Formula & System & Functional & Remark & Result \\
\hline
Mg-substituted wurtzite ZnO (25% of all cation sites) with neighboring c-plane cation layers filled one by one & Zn36Mg12O48 supercell, zero stress, monodomain & HSE06 & not checked against measurements & C11 211 GPa; C12 116 GPa; C13 101 GPa; C33 203 GPa; C44 46 GPa \\
wurtzite AlN with Ga on 50% of the cation sites & stress-free, one quasi-random Al24Ga24N48 cell, single domain & r²SCAN+rVV10 & not checked against measurements & C11 385 GPa; C12 139 GPa; C13 102 GPa; C33 404 GPa; C44 107 GPa \\
ZrO2:(Ga,Ta) in the polar Pca2₁ phase, on 6.25% and 6.25% of cation sites respectively & stress-free, one Zr28Ga2Ta2O64 SQS, monodomain, 1 = long axis, 3 = polarization direction with fluorite as the nonpolar reference & PBEsol & not checked against measurements & C11 321 GPa; C22 360 GPa; C33 365 GPa; C23 123 GPa; C13 97 GPa; C12 123 GPa \\
polar orthorhombic (Pca21) HfO2 with Lu on 12.5% of the cation sites and compensating vacancies on 3.12% of the O sites & stress-free, one quasi-random Hf28Lu4O62 cell, single domain, axis 1 the long one and 3 along the polarization as counted from fluorite & r²SCAN & not checked against measurements & C11 349 GPa; C22 389 GPa; C33 396 GPa; C23 131 GPa; C13 111 GPa; C12 142 GPa \\
wurtzite-structure AlN containing 25 at.% calcium and 25 at.% titanium relative to total cations & fully relaxed, single Al24Ca12Ti12N48 SQS, single domain & PBEsol & not checked against measurements & C11 236 GPa; C12 129 GPa; C13 113 GPa; C33 177 GPa; C44 73 GPa \\
wurtzite GaN with Sr on 25% of the cation sites and Zr on 25% of the cation sites & stress-free, one quasi-random Ga24Sr12Zr12N48 cell, single domain & PBEsol & not checked against measurements & C11 174 GPa; C12 101 GPa; C13 86 GPa; C33 144 GPa; C44 49 GPa \\
polar orthorhombic (Pca21) ZrO2 with Sc on 18.8% of the cation sites and compensating vacancies on 4.69% of the O sites & stress-free, one quasi-random Zr26Sc6O61 cell, single domain, axis 1 the long one and 3 along the polarization as counted from fluorite & r²SCAN+rVV10 & not checked against measurements; a more distorted form of the stress-free polar phase is lower & C11 304 GPa; C22 381 GPa; C33 395 GPa; C23 130 GPa; C13 103 GPa; C12 143 GPa \\
polar orthorhombic (Pca21) Hf0.5Zr0.5O2 with Ca on 3.12% of the cation sites and compensating vacancies on 1.56% of the O sites & stress-free, one quasi-random Zr16Hf15CaO63 cell, single domain, axis 1 the long one and 3 along the polarization as counted from fluorite & LDA & not checked against measurements & C11 397 GPa; C22 391 GPa; C33 384 GPa; C23 135 GPa; C13 135 GPa; C12 166 GPa \\
wurtzite-structure AlN containing 25 at.% magnesium and 12.5 at.% tantalum relative to total cations & (0001) film, +3% biaxial strain, one Al30Mg12Ta6N48 SQS, single-domain & r²SCAN+rVV10 & not checked against measurements & C11 275 GPa; C12 107 GPa; C13 115 GPa; C33 131 GPa; C44 112 GPa \\
polar o-Hf0.5Zr0.5O2 with 6.25% of the cations replaced by Be and 3.12% of the O sites left vacant as compensation & stress-free, one Hf15Zr15Be2O62 SQS, monodomain, 1 = long axis, 3 = polarization direction with fluorite as the nonpolar reference & PBEsol & not checked against measurements & C11 320 GPa; C22 363 GPa; C33 380 GPa; C23 128 GPa; C13 110 GPa; C12 127 GPa \\
HfO2:(Ba,Nb) in the polar Pca2₁ phase, on 3.12% and 6.25% of cation sites respectively & stress-free, one Hf29Nb2BaO64 SQS, monodomain, 1 = long axis, 3 = polarization direction with fluorite as the nonpolar reference & LDA & not checked against measurements & C11 397 GPa; C22 395 GPa; C33 365 GPa; C23 135 GPa; C13 124 GPa; C12 163 GPa \\
Hf0.5Zr0.5O2:(Gd,Ta) in the polar Pca2₁ phase, on 3.12% and 3.12% of cation sites respectively & stress-free, one Hf15Zr15GdTaO64 SQS, monodomain, 1 = long axis, 3 = polarization direction with fluorite as the nonpolar reference & PBEsol & not checked against measurements & C11 368 GPa; C22 383 GPa; C33 368 GPa; C23 127 GPa; C13 113 GPa; C12 147 GPa \\
wurtzite-type Al0.67Sc0.33N with lanthanum substituted on 2.08% of the cation sites & fully relaxed, single Al31Sc16LaN48 SQS, single domain & LDA & not checked against measurements & C11 296 GPa; C12 154 GPa; C13 139 GPa; C33 194 GPa; C44 96 GPa \\
ferroelectric orthorhombic (Pca2_1) HfO2 with 3.12% uncompensated oxygen vacancies (per O site) & (111) film, ε_biaxial = 0%, Hf32O62 per cell, monodomain, long axis ∥ x_1, P (vs. fluorite) along +x_3 & r²SCAN+rVV10 & not checked against measurements & C11 406 GPa; C22 403 GPa; C33 375 GPa; C23 127 GPa; C13 118 GPa; C12 158 GPa \\
polar orthorhombic (Pca21) ZrO2 with Sc on 6.25% of the cation sites and V on 6.25% of the cation sites & stress-free, one quasi-random Zr28Sc2V2O64 cell, single domain, axis 1 the long one and 3 along the polarization as counted from fluorite & LDA & not checked against measurements & C11 311 GPa; C22 354 GPa; C33 350 GPa; C23 113 GPa; C13 92 GPa; C12 117 GPa \\
cation-deficient wurtzite Al0.75Sc0.25N with 2.08% of cation sites vacant to compensate Si on 6.25% of cation sites & (0001) film, +3% biaxial strain, one Al32Sc12Si3N48 SQS, single-domain & r²SCAN & not checked against measurements & C11 287 GPa; C12 113 GPa; C13 112 GPa; C33 170 GPa; C44 117 GPa \\